First-principles data

With MEAM (force field), we obtain for MnCo4 intermetallic (space group #87) a cell volume per atom of 11.2 Å^3/atom. Calculations on the barium gold gallium silicide BaAu2GaSi (space group #129) with MACE-MPA-0 (machine-learned potential) yield a cell volume per atom of 22.8 Å^3/atom.